Computed values

Q: What does r2SCAN+rVV10 give for a C atom (bonded to 2 H, C and S) of intact adsorbed EtSH on aminated monoclinic HfO2(001) slab with 3.8 NH2 and 3.8 OH per nm², both in bridge sites (surface coverage 0.95 nm⁻²) (remark: the surface is metastable, as it has a lower form)?
A: The bond length C-H is 1.09 Å, the bond length C-C is 1.52 Å, the bond length C-S is 1.82 Å and the height above the adsorbate-free surface's top heavy atom is 2.4 Å.

Q: What does r2SCAN+rVV10 give for a C atom (bonded to 2 H and 2 C) of intact adsorbed EtCOOH on clean α-Al2O3(0001) surface (surface coverage 0.73 nm⁻²) (remark: at best metastable, as a reacted form is lower)?
A: The bond length C-H is 1.09 Å, the shortest bond length C-C is 1.48 Å, the longest bond length C-C is 1.54 Å and the height above the adsorbate-free surface's top heavy atom is 2.8 Å.